gas-phase ion-pair formation e⁻ + Mn(MeCp)(CO)3 → Mn(CO)3⁺ + MeCp⁻ + e⁻ | r2SCAN-D4//ωB97X-D3(BJ) (remark: not checked against measurements; the double hybrid and the other functionals disagree) | thermodynamic threshold energy at 0 K: 10.60 eV
polar orthorhombic (Pca21) HfO2 with Sc on 6.25% of the cation sites and compensating vacancies on 1.56% of the O sites, (111) film at +2% biaxial strain, one quasi-random Hf30Sc2O63 cell, single domain, axis 1 the long one and 3 along the polarization as counted from fluorite | r2SCAN+rVV10 | clamped-ion piezoelectric coefficient e33: 0.57 C m⁻² | e33 (internal-strain contribution): -1.81 C m⁻² | elastic constant C33 without internal-strain relaxation: 431 GPa